Computed values

H₂ dissociation (H₂* → 2 H*) on Rh(211) with 2.2 preadsorbed acac ligands per nm², 1.78 nm² cell, acac: acetylacetonate
functional: RPBE//rev-vdW-DF2
remark: the clean surface's cell may differ in width
TS energy shift, covered minus clean surface, gas-referenced: 0.32 eV

reaction Ru(dmpd)2* → Ru(dmpd)* + dmpd* on Ru(0001) precovered with 7.5 NH per nm², 1.59 nm² cell, dmpd: 2,4-dimethylpentadienyl
functional: RPBE//rev-vdW-DF2
remark: the layer has a lower arrangement that the search missed; the saddle has no imaginary mode on a rigid slab; the clean surface's value is doubtful; the clean surface was searched harder than the layer; the saddle is mainly another motion than the bond's breaking; it binds differently on the clean surface
TS energy shift, covered minus clean surface, gas-referenced: 3.19 eV

O–O bond cleavage (O₂* → 2 O*) on Ir(211) at a Cp precoverage of 1.6 per nm², A = 1.82 nm²
functional: optB88-vdW//rev-vdW-DF2
remark: the same calculation in rev-vdW-DF2 missed its lab check on clean surfaces' barriers; the clean surface's value is doubtful; the clean surface's cell may differ in width
TS energy shift, covered minus clean surface, gas-referenced: -0.05 eV